| Crystal | Case | Functional | Mean distance between bonded rhodium and fluorine atoms [Å] | Closest intermolecular F···F contact [Å] | Shortest Rh···F contact between neighbouring molecules [Å] |
|---|---|---|---|---|---|
| solid Rh4F20 | molecular crystal, space group P21/c, 2 formula units per primitive cell | rev-vdW-DF2 | 1.903 | 2.83 | 3.52 |